Computed values

According to PBEsol + Boltzmann transport with a constant relaxation time, L12 ZrRh3 [Pm-3m] (r2SCAN structure) (remark: the same calculation in r2SCAN missed its lab check on Hall coefficients for a constant mean free path) has an ordinary weak-field Hall coefficient at 295 K (negative if electron-like) of 1.85 ×10⁻¹⁰ m³/C.

According to HSE06-D3(BJ)//r2SCAN+rVV10, the reaction N (adatom) + As (top layer) → N (top layer) + As (adatom) (an adatom's exchange into the top layer) on clean Si(001)-2×1, with its top layer of As (2.36 nm² cell) (remark: not checked against measurements) has an activation barrier (from an intermediate) of 0.71 eV and a reverse barrier of 1.47 eV.

At the transition-state theory on rev-vdW-DF2//r2SCAN+rVV10 level, bis(cyclopentadienyl)dihydridomolybdenum adsorbed on a full inhibitor layer of aniline (bound by aniline + OH* → C6H6N* + H2O; 4.5 per nm²) on amorphous Al2O3 with 7.2 OH per nm² (1.11 nm² cell, gas at 10 Pa) (remark: not checked against measurements; one patch of a glass that a learned potential made; the slab has a lower form; with estimated vibrations) shows a log10 of the equilibrium fractional coverage by the intact molecule, ignoring reactions (250 °C) of -9.7.

At the DFT-r2SCAN level, an O atom (bonded to 2 Ga and 2 Zn at 1.87 to 2.11 Å) in amorphous InGaZnO4 (cooled at 3 K/ps) (defect-free, quenched sample 1) (remark: such values missed their lab check; a learned potential made the glass) shows a quadrupole coupling C_Q of ¹⁷O of 4.86 MHz and a field-gradient asymmetry η of 0.53.

At the binary-encounter-Bethe (BEB) theory on Hartree-Fock orbitals with an ωB97M-V threshold level, gaseous Si(OMe)3(OtBu) (name: (tert-butoxy)trimethoxysilane) (remark: not checked against measurements) shows a total electron-impact ionization cross section at 12 eV of 0.185 Å², a total electron-impact ionization cross section at 15 eV of 1.70 Å², a total electron-impact ionization cross section at 20 eV of 6.70 Å², a total electron-impact ionization cross section at 30 eV of 15.4 Å², a total electron-impact ionization cross section at 50 eV of 23.6 Å² and a total electron-impact ionization cross section at 70 eV of 26.0 Å².

According to DFT-r2SCAN, a complex of O-site C and O-site C in c-In2O3 (in its lowest form at each charge) (remark: not checked against measurements) has a lowest principal value of the elastic dipole (positive if it expands the crystal) (charge +2, Fermi level at the valence band top) of 5.5 eV, a middle principal value of the elastic dipole (positive if it expands the crystal) (charge +2, Fermi level at the valence band top) of 10.9 eV and a highest principal value of the elastic dipole (positive if it expands the crystal) (charge +2, Fermi level at the valence band top) of 16.5 eV.

At the DFT-r2SCAN level, an O atom (bonded to 1 Ga and 3 Zn at 1.83 to 2.18 Å) in a-GaZnO (Ga:Zn = 1:5) (defect-free, quenched sample 1) (remark: such values missed their lab check; a learned potential made the glass) shows a quadrupole coupling C_Q of ¹⁷O of -2.95 MHz and a field-gradient asymmetry η of 0.34.

According to DFT-r2SCAN, wurtzite GaN with Lu on 16.7% of the cation sites ((0001) film at -2% biaxial strain, one quasi-random Ga40Lu8N48 cell) (remark: not checked against measurements) has a static permittivity perpendicular to c (at fixed strain) of 9.72 and a static permittivity along c (at fixed strain) of 11.21.

At the ωB97M-V/SMD//B3LYP-D4 level, the first intermediate in the aqueous oxidation of the Ge-Si bond of Ge(SiH3)(OH)2-SiH3 (a cluster model of SiGe) by HO2⁻ (2 further explicit waters, etchant at 1 mol/L, multistep oxidation; at this point: adduct) shows a Ge-Si Wiberg bond order (bond to the leaving group) of 0.93, an intrinsic atomic orbital charge on the central Ge of 0.85 e and an intrinsic atomic orbital charge on the leaving Si of 0.40 e.

At the rev-vdW-DF2 level, the reaction AlH(N(CH3)2)2* → AlH(N(CH3)2)* + N(CH3)2* on Al-terminated Al3Ta(110) shows a Al-N distance in the transition state (breaking bond) of 2.74 Å, a magnitude of the transition state's imaginary frequency (rigid slab) of 184 cm-1, a net Bader charge on the adsorbate in the transition state of -1.09 e and a zero-point correction to the forward barrier of -0.04 eV.

At the rev-vdW-DF2 level, the reaction SiCl3OC(CH3)(CHC(CH3)(O))* → SiCl2OC(CH3)(CHC(CH3)(O))* + Cl* on Si-terminated CoSi2(111) (remark: this method missed its lab check) shows an energy of the transition state relative to the gas-phase reactant of -0.21 eV.

According to r2SCAN-D4//ωB97X-D3(BJ), the encounter complex in the gas-phase protolytic reaction of WOF4 with CH3OH yielding WO(CH3O)F3 and HF (singlet) (remark: not checked against measurements) has an enthalpy at 298 K relative to the separated reactants of -85.2 kJ/mol.

According to DFT-HSE06, Cd-site Ru in zinc blende CdS [F-43m] has a zero phonon line (electron capture at charge +2) of 1.38 eV, a relaxation energy (electron capture at charge +2) of 0.49 eV, a mean phonon energy (electron capture at charge +2) of 31 meV, a lower bound on the Huang Rhys factor (electron capture at charge +2) of 15.5, a classical barrier to nonradiative capture (electron capture at charge +2) of 0.41 eV and an emission peak if radiative (electron capture at charge +2) of 0.89 eV.

At the CCSD(T)//ωB97X-D3(BJ) level, the gas-phase electron-impact dissociative ionization Pb(OH)2 + e⁻ → OH⁺ + Pb(OH) + 2e⁻ (remark: not checked against measurements) shows a thermochemical threshold energy at 0 K of 16.37 eV.

According to rev-vdW-DF2, a 4-atom Ir cluster on bare β-Si3N4(0001) (lowest form found, unreacted with the surface) (remark: the same calculation in r2SCAN+rVV10 missed its lab check; the surface is metastable, as it has a lower form) has a binding energy per atom against isolated adatoms (positive if bound) of 0.25 eV, an energy to detach one atom as an isolated adatom of -0.30 eV, an energy per atom relative to the bulk metal of 1.24 eV, a binding energy per atom against free atoms (positive if bound) of 6.47 eV and an energy to split into adsorbed clusters of 2 and 2 atoms of -0.59 eV.

According to PBEsol + dilute-defect thermodynamics, a Si interstitial in Hf1 Si1 [Pnma] (in an open site, not as a dumbbell, lowest such form found) (remark: not checked against measurements) has an effective (Arrhenius) formation energy at 300 °C (stoichiometric crystal) of 4.53 eV, an effective (Arrhenius) formation energy at 300 °C (0.2 at.% excess Hf) of 6.88 eV and an effective (Arrhenius) formation energy at 300 °C (0.2 at.% excess Si) of 3.03 eV.

At the DFT-r2SCAN level, an In atom (bonded to 5 O; to 6 O without the defect; 2.53 Å from the defect) at an O vacancy holding one H (charge +1; as H on metal; the missing O was bonded to 2 In and 2 Zn; nearest metals In at 2.1 Å, Zn at 2.2 Å, In at 2.5 Å, Zn at 2.7 Å and Zn at 2.7 Å) in a-InZnO (In:Zn = 1:3) (remark: such values missed their lab check, which had only other elements; a learned potential made the glass) shows a quadrupole coupling C_Q of ¹¹⁵In of 140 MHz and a field-gradient asymmetry η of 0.86.

According to scalar-relativistic r2SCAN, the F + La system (two neutral atoms in free space) (lowest electronic state found, relative to the separate atoms) (remark: not checked against measurements; the basis may hold a barely bound electron too tightly) has an interaction energy (0.35 Å apart) of 2541.2 eV.

At the HSE06 on r2SCAN geometries level, Ti diffusion by exchange with a vacancy in N1 Ta1 [P-6m2] (on Ta's site, paired with a vacancy of Ta) (remark: not checked against measurements; a lower path may be missing; a hybrid on so coarse a k-mesh is unreliable in a metal; activation energies built on it missed their lab check) shows a migration barrier (within the (001) plane) of 3.81 eV.

At the ωB97M(2)//PBE0-D3(BJ) level, the gas-phase reaction Co(dmap)3 → Co(dmap)2 + dmap (dmap: 1-dimethylamino-2-propoxo) (remark: not checked against measurements; a ground state's spin is unsure) shows a bond dissociation enthalpy at 298 K of 163.2 kJ/mol.

According to binary-encounter-Bethe (BEB) theory on Hartree-Fock orbitals with an ωB97M-V threshold, gaseous RuCl(CO)4 (name: tetracarbonylchlororuthenium) (remark: not checked against measurements; Hartree-Fock's electronic state may differ from DFT's) has a total electron-impact ionization cross section at 8 eV of 0.0108 Å², a total electron-impact ionization cross section at 10 eV of 0.184 Å², a total electron-impact ionization cross section at 12 eV of 0.667 Å², a total electron-impact ionization cross section at 15 eV of 2.12 Å², a total electron-impact ionization cross section at 20 eV of 4.73 Å² and a total electron-impact ionization cross section at 30 eV of 10.2 Å².

At the DFT-r2SCAN level, an O atom (bonded to 3 Ga; 3.57 Å from the defect) at interstitial H (charge -1; as a hydroxyl; nearest metals Ga at 2.6 Å, Ga at 2.6 Å, Ga at 2.7 Å, Ga at 2.8 Å and Ga at 2.8 Å) in a-InGaO (In:Ga = 1:5) (remark: such values missed their lab check; a learned potential made the glass; metals trap two of the electrons, and in HSE06 such forms are almost never as stable as charge +1; includes a lasting rearrangement of the glass) shows a quadrupole coupling C_Q of ¹⁷O of 5.99 MHz and a field-gradient asymmetry η of 0.56.

At the transition-state theory on rev-vdW-DF2 on r2SCAN+rVV10 geometries level, one N2 molecule in amorphous SiO2 of low density (remark: not checked against measurements; the glass is a bond-switching model; uncertain by an order of magnitude or more; a real film may be far more permeable; in some cells one of the path's saddles is unconfirmed, so the barrier may be too low, or the top is approximate, as no saddle converged, or what the saddle joins is unconfirmed, or the barrier is only a lower bound for its path) shows a log10 of the permeability in mol/(m s Pa) (dilute gas, 25 °C, median over 5 cells) of -14.8, a log10 of the permeability in mol/(m s Pa) (dilute gas, 200 °C, median over 5 cells) of -14.6, a log10 of the permeability in mol/(m s Pa) (dilute gas, 400 °C, median over 5 cells) of -14.3 and a log10 of the permeability in mol/(m s Pa) (dilute gas, 900 °C, median over 5 cells) of -13.8.

According to DFT-r2SCAN, zinc- and niobium-codoped wurtzite GaN, with 25% and 12.5% of cation sites occupied, respectively (stress-free, one quasi-random Ga30Zn12Nb6N48 cell) (remark: the same calculation in r2SCAN+rVV10 missed its lab check) has an optical permittivity perpendicular to c of 6.25 and an optical permittivity along c of 6.61.

At the CCSD(T)//ωB97X-D3(BJ) level, the protolytic elimination of HF from SiF4 + HI to form SiF3I in the gas phase shows a reaction enthalpy at 298 K of 86.1 kJ/mol.

At the r2SCAN+rVV10 level, the etch step (*Si)3Si• + CF3I(g) → (*Si)3SiI + CF3(g) (the dangling bond taking I from CF3I) on H/Si(111) at a coverage of one H on every top-layer Si atom (1.15 nm² cell) (remark: its k-points omit Γ, so the gap may be too wide) shows a lowest unoccupied level of the slab (after the step, with any gaseous product gone, relative to vacuum) of -3.79 eV.

At the r2SCAN + Kubo-Greenwood on PBEsol geometries level, randomly distributed Cu_Al substitutional defects in Al1 Ir1 [Pm-3m] (6.1 per 100 lattice sites, or 12% of the Al sites, atoms at rest, averaged over directions) (remark: not checked against measurements; the extrapolation to zero broadening is over 20% unsure; spin-orbit coupling, which is left out, would probably raise it) shows a residual resistivity of 42.0 μΩ cm and a residual resistivity per defect concentration of 6.8 μΩ cm per % of sites.

According to transition-state theory on optB88-vdW//r2SCAN+rVV10, the reaction RuO4 → RuO3* + O* at a full inhibitor layer of trichloro(propyl)silane (bound by Si(nPr)Cl3 → SiC3H7Cl2* + Cl*; 1.7 per nm²) on clean TiN(100) (1.78 nm² cell, gas at 10 Pa) (remark: not checked against measurements; its electronic state is in doubt; the product can fall back, so it assumes a further step that takes 1 s; with estimated vibrations) has a log10 of the net rate per site in s⁻¹, ignoring competing reactions (150 °C) of -14.4, a log10 of the net rate per site in s⁻¹, ignoring competing reactions (250 °C) of -11.5 and a log10 of the net rate per site in s⁻¹, ignoring competing reactions (350 °C) of -9.5.

At the r2SCAN-D4//ωB97X-D3(BJ) level, the gas-phase protolysis Ru(dmpd)2 + HCl → Ru(dmpd)Cl + Hdmpd (Hdmpd: 2,4-dimethyl-1,3-pentadiene, dmpd: 2,4-dimethylpentadienyl) (remark: the same calculation in ωB97M-V missed its lab check on transition metals' reaction enthalpies) shows a reaction enthalpy at 298 K of 70.6 kJ/mol.

At the r2SCAN+rVV10 level, Ru(acac)3 adsorbed on W(110), with half a layer of O in threefold hollows (2×1) (coverage 0.59 per nm², intact) (remark: partly dissociated, with a bond stretched by over 18%) shows a deformation energy of the surface of 0.41 eV, a deformation energy of the adsorbate of 3.49 eV, an interaction energy of the deformed adsorbate and surface of -6.29 eV and a nonlocal dispersion term of the adsorption energy of -1.72 eV.

At the binary-encounter-Bethe (BEB) theory on Hartree-Fock orbitals with an ωB97M-V threshold level, gaseous HfCl2(NH3) (name: amminedichlorohafnium) (remark: not checked against measurements; Hartree-Fock's electronic state may differ from DFT's; spin-contaminated) shows a total electron-impact ionization cross section at 8 eV of 0.740 Å², a total electron-impact ionization cross section at 10 eV of 1.60 Å², a total electron-impact ionization cross section at 12 eV of 2.28 Å², a total electron-impact ionization cross section at 15 eV of 4.35 Å², a total electron-impact ionization cross section at 20 eV of 7.68 Å² and a total electron-impact ionization cross section at 30 eV of 11.8 Å².

At the CCSD(T)//ωB97X-D3(BJ) level, the gas-phase dissociative ionization e⁻ + GaH(OMe)2 → Ga(OMe)2 + H⁺ + 2 e⁻ (remark: not checked against measurements) shows a thermochemical threshold energy at 0 K of 17.06 eV.